Crystal & Space group & Theory & Remark & E$_{mix}$ (ref. MnNi$_3$Se$_4$ and MnNi$_3$Te$_4$, both P$\bar{4}$3m) [meV/atom] \\
\hline
Ni$_3$MnTeSe$_3$ & R3m, No. 160 & r2SCAN meta-GGA & doubtful: the cells may be in different spin or electronic states, so their differences needn't come from the stated change & 22.15 \\